Computed values

amorphous In-Ga-Zn-O (In:Ga:Zn = 1:1:4), H atom (neighbours Zn at 1.63 Å (which has 3 O), Ga at 1.85 Å (4 O); nearest O at 2.50 and 2.60 Å) at an O vacancy holding one H (charge -1; as H on metal; the missing O was bonded to 1 In, 1 Ga and 2 Zn; nearest metals Zn at 1.6 Å, In at 1.6 Å, Zn at 2.1 Å, Zn at 2.4 Å and Ga at 2.9 Å) by HSE06 on r2SCAN geometries (remark: such values missed their lab check, which had only other elements; a learned potential made the glass; it may ionize in a larger cell; metals trap two of the electrons, and in HSE06 such forms are almost never as stable as charge +1) → ²H QCC (C_Q) 0.051 MHz, quadrupole asymmetry parameter η 0.68
Al single atom on defective free-standing 1H-WSe2 monolayer with a four-atom vacancy (1 W + 3 neighbouring Se) cut from the upper side by rev-vdW-DF2 on r2SCAN+rVV10 geometries (remark: the same calculation in r2SCAN+rVV10 missed its lab check) → binding energy at the most stable site, relative to the free atom (positive = bound) 3.98 eV, transition-state energy for penetration relative to the free atom -2.48 eV, energy at the most stable site relative to an adatom on the pristine sheet -3.09 eV, ETS for penetration vs. adatom on the pristine sheet -1.59 eV
tetragonal (P42/nmc) ZrO2 co-doped with 6.25 at.% Si and 6.25 at.% Ce (cation basis), fully relaxed Zr28Si2Ce2O64 supercell, one special quasi-random structure by r2SCAN+rVV10 (remark: the tetragonal cell is distorted, and is tetragonal only on average) → volume per cation site 33.95 Å³
a-InGaO (In:Ga = 1:5), O atom (neighbours Ga at 1.88 Å (which has 4 O), Ga at 1.95 Å (4 O), In at 2.29 Å (7 O), In at 2.58 Å (5 O); 3.02 Å from the defect) at an O vacancy holding one H (charge 0; as H on metal; the missing O was bonded to 1 In and 2 Ga; nearest metals Ga at 1.9 Å, In at 2.1 Å, Ga at 2.1 Å, Ga at 3.1 Å and Ga at 3.6 Å) by r2SCAN meta-GGA (remark: a learned potential made the glass; this form is never the stable one in HSE06) → atomic s spin population ρs in the PAW sphere 0.012 electrons, p spin population ρp inside the atom's PAW sphere 0.086 electrons